Calculated properties

PET-OMat-S (machine-learned potential) predicts that trigonal Ba₆NiAg in P3̄1c has a bulk modulus of 11 GPa.
PBEsol predicts that hexagonal Be₃N₂ (-1.5% (0001) biaxial strain) has a hole mass (harmonic mean over directions) of 0.789 m_e, an energy relative to the unstrained cell of 6.289 meV/atom and a mean in-plane stress, positive in tension of -9.350 GPa.
r2SCAN predicts that rhombohedral Hf₅Ga₂C₃ in R3̄m (+1.6% (101̄0) biaxial strain) has a lattice constant a of 3.278 Å, a lattice constant c of 50.43 Å, a density of 11.21 g/cm³, a mean distance to the nearest neighbour of 2.395 Å, a shortest distance from Hf to its first shell of neighbours of 2.220 Å and a longest distance from Hf to its first shell of neighbours of 2.370 Å.
LDA predicts that cubic CoIr₃ in Pm3̄m has a density of states within about 0.2 eV of the Fermi level of 1.391 states/eV per atom and a mean Fermi velocity of 4.102 10⁵ m/s.
AM05 predicts that monoclinic AuHg₂InS₄ in Cm has a formation energy of -0.25 eV/atom.
optB86b-vdW predicts that monoclinic NbSTe in Cm (at 1.5 GPa) has a calculated band gap of 0.00 eV.
GW (G0W0@PBEsol) predicts that tetragonal Pb₂ZrO₄ in I4/mmm (at 12 GPa) has a calculated band gap of 2.39 eV.
optB88-vdW predicts that monoclinic LaZnSn₂ in P2₁/m has a density of states within about 0.2 eV of the Fermi level of 0.424 states/eV per atom.